DFT results

two-atom system of uncharged Cu and Cd in free space, lowest state identified, atoms colliding head-on, vs. initial relative kinetic energy; scalar-relativistic ωB97M-V (remark: not checked against measurements); r_min at 1000 eV 0.618 Å; r_min at 3000 eV 0.4468 Å
the gas-phase dissociative ionization e⁻ + Mn(OAc) → Mn⁺ + OAc + 2 e⁻; ωB97M-V//ωB97X-D3(BJ) (remark: not checked against measurements); minimum energy thermochemically required for the reaction at 0 K 11.13 eV
Cu in Fm-3m, Al-N pair (Al on Cu's site and interstitial N), 108-site supercell, 1.85 Å apart, sharing 4 host neighbours, N beside 5 Cu; r2SCAN meta-GGA (remark: not checked against measurements); pair binding energy (positive when binding is favorable) 0.380 eV
MnI2 + I⁻ channel of DEA to gaseous MnI3; B2GP-PLYP-D3(BJ)//ωB97X-D3(BJ) (remark: not checked against measurements); minimum energy thermochemically required for the reaction at 0 K -2.11 eV
CCCCC* → CCC* + C2* on Ni/Si-terminated NiSi(111); harmonic transition-state theory on r2SCAN+rVV10//rev-vdW-DF2 (remark: the same calculation in rev-vdW-DF2 missed its lab check on barriers); log10 of the reverse rate constant in s⁻¹ at 300 °C, per site at unit coverages -2.5
bare Mo(110), reaction C6H13* + H2 → C6H14 + H* at a full inhibitor layer of hexanethiol (bound by HexSH → C6H13* + S* + ½ H2; 2.6 per nm²), 1.54 nm² cell; rev-vdW-DF2//r2SCAN+rVV10 (remark: r2SCAN+rVV10 missed its lab check on layers' densities and losses); surface reaction barrier starting from the adsorbed state 0.25 eV; apparent activation energy relative to the separated reactants 0.16 eV; largest E_a from a path minimum 1.02 eV; energy of the adsorbed products relative to the separated reactants -0.74 eV; reaction energy between isolated reactants and isolated products -0.13 eV; energy of desorption of the volatile product 0.61 eV
the aqueous equilibrium [In(H2O)6]³⁺ + C3H6NO2⁻ ⇌ [In(C3H7NO2)(OH)(H2O)4]²⁺ + H2O, ligand, in any protonation state: β-alaninate; ωB97M-V/C-PCM//B3LYP-D4 with no outer waters (remark: the same calculation in ωB97M-V/SMD missed its lab check); base-10 logarithm of the binding constant K at 25 °C 31.9
Si-substituted Pca2₁ ZrO2, 3.12% of cation sites, zero stress, single Zr31SiO64 SQS, homogeneous polarization switching via Pbcm, O ions crossing the cation planes; DFT (PBEsol) (remark: the same calculation in r2SCAN+rVV10 missed its lab check; real films switch at far lower fields); E_c,int from the path's maximum slope, forward direction 17.1 MV/cm; E_c,int from the path's maximum slope, backward direction 17.1 MV/cm
amorphous Ta2O5 with 4.7 OH per nm², MoO2Cl2 adsorbed on a full inhibitor layer of trimethoxy(propyl)silane (bound by Si(nPr)(OMe)3 + H* → SiC5H13O2* + CH4O; 1.6 per nm²), less one molecule per cell,, 1.27 nm² cell; transition-state theory on optB88-vdW//r2SCAN+rVV10 (remark: not checked against measurements; one patch of a glass that a learned potential made; the slab has a lower form; with estimated vibrations); Arrhenius E_a for molecular desorption at 400 °C 1.15 eV; log10 of the rate constant for non-dissociative desorption in s⁻¹ at 250 °C 6.7; log10 of the rate constant for non-dissociative desorption in s⁻¹ at 400 °C 9.2; log10 of the rate constant for non-dissociative desorption in s⁻¹ at 550 °C 10.7
Mo2C in Pbcn, W migration by the vacancy mechanism, on Mo's site, paired with a vacancy of Mo, axes a < c < b; r2SCAN meta-GGA (remark: not checked against measurements; activation energies built on it missed their lab check); activation energy for migration within the (010) plane 2.71 eV; upper bound on the migration barrier for three-dimensional diffusion 3.17 eV; energy of the highest solute–vacancy exchange transition state above the lowest-energy solute–vacancy pair 2.71 eV
gas-phase reaction [ZnCl(SH)]2 → 2 ZnCl(SH); a collision-limit estimate on ωB97M-V//PBE0-D3(BJ) (remark: not checked against measurements); log10(k∞,max/s⁻¹) at 200 °C 8.1; log10(k∞,max/s⁻¹) at 300 °C 9.9; log10(k∞,max/s⁻¹) at 400 °C 11.2
Ga-Zn-O in the amorphous phase (Ga:Zn at. ratio 2:1), Ga atom (bonded to 4 O; 2.77 Å from the defect) at an O vacancy (charge 0; the missing O was bonded to 3 Ga; nearest metals Ga at 1.6 Å, Ga at 1.7 Å, Ga at 2.4 Å, Ga at 2.8 Å and Zn at 3.1 Å); HSE06 on r2SCAN geometries (remark: such values missed their lab check; a learned potential made the glass; includes a lasting rearrangement of the glass); ⁷¹Ga quadrupolar coupling constant C_Q 24.5 MHz
T-phase (P42/nmc) HfO2 (112) film with 8 layers of metal ions and vacuum on both sides, Miller indices refer to a 3.6 × 3.6 × 5.2 Å cell, 1 O per 36 Å² cell on each surface replaced by 2 F each; r2SCAN+rVV10 (remark: not checked against measurements; it may have no barrier to the lower form; only metastable); mean bond length in cation plane 1 from each surface, averaged over both sides 2.062 Å; mean bond length in cation plane 2 from each surface, averaged over both sides 2.104 Å; mean bond length in cation plane 3 from each surface, averaged over both sides 2.141 Å; mean bond length in cation plane 4 from each surface, averaged over both sides 2.117 Å
Cl-doped amorphous In-Ga-O (one Cl_O, In:Ga = 1:1), E_F at the CBM, chemical potentials referenced to ½Cl2 and ½O2; HSE06 hybrid DFT (remark: a learned potential made the glass; not checked against measurements); formation energy spread (1σ) over sites at charge +1 0.25 eV
In-Zn-O in the amorphous phase (In:Zn at. ratio 2:1), Zn atom (neighbours O at 1.94, 1.95 and 1.97 Å; H at 1.78 Å; nearest metal Zn at 2.97 Å; 1.78 Å from the defect) at an O vacancy holding two H (charge 0; as two H on metals; the missing O was bonded to 2 In and 2 Zn; nearest metals In at 2.1 Å, Zn at 2.2 Å, Zn at 2.3 Å, In at 2.3 Å and Zn at 3.3 Å); LAK ΔSCF on r2SCAN geometries (remark: not checked against measurements; a learned potential made the glass); Zn 2p core-level shift (CLS) from the mean Zn binding energy in the pristine film 0.07 eV
In-Zn-O in the amorphous phase (In:Zn at. ratio 1:2), In atom (neighbours O at 2.08, 2.13, 2.14, 2.20 and 2.24 Å; nearest metal Zn at 2.88 Å), defect-free, melt-quenched sample 2; r2SCAN ΔSCF (remark: not checked against measurements; a learned potential made the glass); In 3d core-level shift (CLS) from the mean In binding energy in the pristine film 0.14 eV